SbI3 (antimony triiodide), ultrathin sheet, under an in-plane biaxial strain of -0.8%
functional: HSE06@PBE
valence band maximum below the vacuum level: 6.52 eV

InGaSe2, ultrathin sheet
functional: HSE03
remark: doubtful
valence band maximum below the vacuum level: 6.24 eV

AlS (aluminum monosulfide), ultrathin sheet, with the lattice vectors of GaS
functional: PBEsol
valence band maximum below the vacuum level: 6.16 eV

WMoS4, ultrathin sheet, uniaxially strained by +1.6% along a shortest lattice vector
functional: revPBE
valence band maximum below the vacuum level: 5.70 eV